{"compound": "beta-gallium oxide", "space_group": "C2/m", "system": "Rh_{Ga}, charge +1, spin 1/2, on the Ga site with 6 O at a mean 2.00 Å, about Cs symmetry, nucleus: O with 3 Ga at 1.90 to 2.13 Å and 1 Rh at 1.98 Å, 1.98 Å from the atom with the most spin", "method": "DD-PBE0 on HSE06 geometries", "isotropic ¹⁷O hyperfine coupling a [MHz]": -1.26, "axial ¹⁷O hyperfine coupling b (A∥ = a + 2b) [MHz]": -5.38, "net spin on the atom (in its Voronoi cell) [electrons]": 0.021}
{"compound": "monoclinic ZrO2", "space_group": "P21/c", "system": "La on Zr's site next to interstitial H, charge +1, spin 1/2, about C1 symmetry, nucleus: O with 1 O at 2.10 Å and 4 Zr at 2.22 to 2.45 Å, 2.1 Å from the atom with the most spin", "method": "HSE", "remark": "a lower, rearranged state exists", "isotropic ¹⁷O hyperfine coupling a [MHz]": -73.8, "axial ¹⁷O hyperfine coupling b (A∥ = a + 2b) [MHz]": -73.1, "quadrupole coupling eQVzz/h of ¹⁷O [MHz]": -7.19, "field-gradient asymmetry η": 0.03, "net spin on the atom (in its Voronoi cell) [electrons]": 0.452, "net s spin on the atom (in its PAW sphere) [electrons]": 0.012}
{"compound": "HfZrO4", "space_group": "Pc", "system": "Ga on Hf's site next to La on Hf's site, polar orthorhombic phase, Hf and Zr in alternate (001) planes, charge -1, spin 1/2, about C1 symmetry, nucleus: O with 2 Hf at 2.07 to 2.12 Å and 1 Zr at 2.15 Å, 2.62 Å from the atom with the most spin", "method": "PBEsol on HSE06 geometries", "remark": "this charge is never the stable one", "isotropic ¹⁷O hyperfine coupling a [MHz]": -5.88, "axial ¹⁷O hyperfine coupling b (A∥ = a + 2b) [MHz]": -10.4, "quadrupole coupling eQVzz/h of ¹⁷O [MHz]": 1.14, "net spin on the atom (in its Voronoi cell) [electrons]": 0.066}
{"compound": "alpha-alumina", "system": "F_{O}-F_{O}, charge -1, spin 1/2, about C1 symmetry, nucleus: O with 3 Al at 1.82 to 1.89 Å, 2.45 Å from the atom with the most spin", "method": "r2SCAN on HSE06 geometries", "remark": "this charge is never the stable one; in a test radical the isotropic part was over 25% off the all-electron value", "isotropic ¹⁷O hyperfine coupling a [MHz]": -81.4, "axial ¹⁷O hyperfine coupling b (A∥ = a + 2b) [MHz]": -6.29}
{"compound": "baddeleyite-type hafnium oxide", "system": "Sr_{Hf}-v_{O}, charge +1, spin 1/2, on the O site with 3 Hf at a mean 2.08 Å, about C1 symmetry, nucleus: O with 3 Hf at 2.05 to 2.19 Å, 2.38 Å from the atom with the most spin", "method": "PBEsol on HSE06 geometries", "remark": "this charge is never the stable one", "isotropic ¹⁷O hyperfine coupling a [MHz]": -21.6, "axial ¹⁷O hyperfine coupling b (A∥ = a + 2b) [MHz]": -38.9, "quadrupole coupling eQVzz/h of ¹⁷O [MHz]": -3.73, "net spin on the atom (in its Voronoi cell) [electrons]": 0.251}
{"compound": "hafnium silicate (HfSiO4)", "space_group": "I4_1/amd", "system": "N_{O}-Si_{Hf}, charge -2, spin 1/2, about C1 symmetry, nucleus: O with 2 Si at 1.65 to 1.79 Å and 1 Hf at 2.22 Å, 1.79 Å from the atom with the most spin", "method": "DD-PBE0 on HSE06 geometries", "isotropic ¹⁷O hyperfine coupling a [MHz]": -19.7, "axial ¹⁷O hyperfine coupling b (A∥ = a + 2b) [MHz]": -6.42, "quadrupole coupling eQVzz/h of ¹⁷O [MHz]": 3.99, "net spin on the atom (in its Voronoi cell) [electrons]": 0.036}
{"compound": "rutile germanium dioxide", "system": "As_{Ge}-Si_{Ge}, charge 0, spin 1/2, about C2v symmetry, nucleus: O with 1 Si at 1.78 Å, 1 Ge at 1.93 Å and 1 As at 1.95 Å, 1.95 Å from the atom with the most spin, mean of 2 alike", "method": "PBEsol on HSE06 geometries", "remark": "this charge is never the stable one", "isotropic ¹⁷O hyperfine coupling a [MHz]": -71.9, "axial ¹⁷O hyperfine coupling b (A∥ = a + 2b) [MHz]": -13.8, "quadrupole coupling eQVzz/h of ¹⁷O [MHz]": 7.66, "net spin on the atom (in its Voronoi cell) [electrons]": 0.087}
{"compound": "quartz (silica)", "space_group": "P3_221", "system": "Ga_{Si}-Cu_{i}, charge +1, spin 1/2, about C1 symmetry, nucleus: O with 1 Si at 1.64 Å, 1 Ga at 1.90 Å and 1 Cu at 1.97 Å, 1.97 Å from the atom with the most spin", "method": "HSE", "isotropic ¹⁷O hyperfine coupling a [MHz]": -47.5, "axial ¹⁷O hyperfine coupling b (A∥ = a + 2b) [MHz]": -14.0, "quadrupole coupling eQVzz/h of ¹⁷O [MHz]": 5.14, "field-gradient asymmetry η": 0.29, "net spin on the atom (in its Voronoi cell) [electrons]": 0.076, "net s spin on the atom (in its PAW sphere) [electrons]": 0.006}
{"compound": "cubic yttrium oxide", "space_group": "Ia-3", "system": "H_{i}-H_{i}, charge -1, spin 1/2, about C3 symmetry, nucleus: O with 4 Y at 2.26 to 2.35 Å and 1 H at 2.40 Å, 2.4 Å from the atom with the most spin, mean of 3 alike", "method": "PBEsol on HSE06 geometries", "remark": "this charge is never the stable one", "isotropic ¹⁷O hyperfine coupling a [MHz]": -15.9, "axial ¹⁷O hyperfine coupling b (A∥ = a + 2b) [MHz]": -13.6, "quadrupole coupling eQVzz/h of ¹⁷O [MHz]": -1.16, "net spin on the atom (in its Voronoi cell) [electrons]": 0.086}
{"compound": "MgO", "space_group": "Fm-3m", "system": "Fe on Mg's site, charge +1, spin 5/2, about Oh symmetry, nucleus: O with 1 Fe at 2.05 Å and 5 Mg at 2.12 to 2.18 Å, 2.05 Å from the atom with the most spin, mean of 6 alike", "method": "r2SCAN on HSE06 geometries", "remark": "in a test radical the isotropic part was over 25% off the all-electron value", "isotropic ¹⁷O hyperfine coupling a [MHz]": -12.0, "axial ¹⁷O hyperfine coupling b (A∥ = a + 2b) [MHz]": -2.62}
{"compound": "zircon-type ZrSiO4", "system": "v_{O}-v_{O}, charge -1, spin 1/2, about C2 symmetry, nucleus: O with 1 Si at 1.62 Å and 2 Zr at 2.12 to 2.32 Å, 2.32 Å from the atom with the most spin, mean of 2 alike", "method": "r2SCAN on HSE06 geometries", "remark": "this charge is never the stable one; in a test radical the isotropic part was over 25% off the all-electron value", "isotropic ¹⁷O hyperfine coupling a [MHz]": -3.65, "axial ¹⁷O hyperfine coupling b (A∥ = a + 2b) [MHz]": -1.34}
{"compound": "zincblende gallium phosphide", "space_group": "F-43m", "system": "O_{P}-v_{Ga}, charge -1, spin 1/2, about C1 symmetry, nucleus: O with 3 Ga at 1.99 Å, part of the defect, 4.23 Å from the atom with the most spin", "method": "HSE", "isotropic ¹⁷O hyperfine coupling a [MHz]": 0.28, "axial ¹⁷O hyperfine coupling b (A∥ = a + 2b) [MHz]": -0.20, "quadrupole coupling eQVzz/h of ¹⁷O [MHz]": 7.59, "field-gradient asymmetry η": 0.03, "net spin on the atom (in its Voronoi cell) [electrons]": 0.001, "net p spin on the atom (in its PAW sphere) [electrons]": 0.001}